DFT results

Calculations on Ru at the Σ11 (113)[11̄0] STGB in bcc Mo (solute on the Mo site 2.3 Å away from the interface plane, boundary area of 0.99 nm² per solute atom) with r2SCAN (remark: this method missed its lab check) yield a segregation energy relative to a substitutional site in bulk Mo (negative = favorable segregation) of -0.71 eV.